Simulation summary

formula, space group, system, experiment, functional, remark, result
Zr3Hf3C4N2, #164, "Vac_Zr^{0} (next to 3 C and 3 N), 36-atom cell", -, r2SCAN meta-GGA, -, D(E) averaged from about 0.4 eV below to about 0.4 eV above EF 0.138 states/eV per atom
Pd3VTi4 (110) surface, #123, 6.1 Å film, -, DFT-LDA, "doubtful: the average over energy may be far from the value at the Fermi level itself, and can even change the other way", D(E) averaged from about 0.2 eV below to about 0.2 eV above EF 1.271 states/eV per atom
HfNbMo2N4, P3m1, -, -, r²SCAN+SOC, -, D(E) averaged from about 0.4 eV below to about 0.4 eV above EF 0.490 states/eV per atom
Mo2W2TaSi10, #139, -, -, HSE06 hybrid DFT, -, D(E) averaged from about 0.4 eV below to about 0.4 eV above EF 0.125 states/eV per atom
CdZn4O5, I-4, "(100) surface, 14.7 Å film", -, DFT (PBEsol), -, calculated energy band gap 0.62 eV
SnGeSi2O8, #81, "Ge_Si^{0}, 24-atom cell", -, DFT (PBEsol), -, calculated largest gap near EF 3.533 eV; calculated HOMO-LUMO gap 3.533 eV
ZrSiC2, P3m1, "Nb substituting for Zr, 1 in 9", -, PET-OMAD-S+D3(BJ) (machine-learned potential), -, substitution energy 0.04 eV
RuLaBa2O6, #148, "Vac_Ba^{0}, 30-atom cell", -, HSE06 hybrid DFT, not the ground state; doubtful, calculated largest gap near EF 0.708 eV
rutile TiO2 (110) surface, -, 9.8 Å film, "TiO2 (rutile, P42/mnm): mean surface energy = 2.2 J/m² (surface enthalpy)", DFT (PBEsol), -, surface energy γ 0.85 J/m²
Al2Ga2S2TeSe3, #1, -, -, DFT (PBEsol), -, electron band mass 0.23 m₀
RuV2, -, "(0001)-oriented film, about 13 Å thick ({111} on the underlying cubic axes), with Cr for the outermost V", -, r2SCAN meta-GGA, -, work function 4.44 eV
YbK2CsP2O8, #164, "Yb_K^{0}, 28-atom cell", -, DFT (PBEsol), 4f levels left out; 4f moments left out, M_tot per cell 1.001 μB; maximum local spin moment 0.123 μB
MgB, R-3m, "(11-20) surface, 7.8 Å film", -, r2SCAN meta-GGA, -, work function 4.00 eV
Al3Ni2Pd (101) surface, #123, 11.1 Å film, -, optB86b-vdW, doubtful: it includes the strain energy of another functional's geometry, surface energy γ 2.20 J/m²
Hf2Be17, #166, "Zr_Hf, 1 in 4", -, HSE06 hybrid DFT, -, D(E) averaged from about 0.4 eV below to about 0.4 eV above EF 0.134 states/eV per atom
Ga3Y10As3, #189, "Hf_Y (8-fold site), 10% Hf", -, SCAN+rVV10, -, D(E) averaged from about 0.4 eV below to about 0.4 eV above EF 0.669 states/eV per atom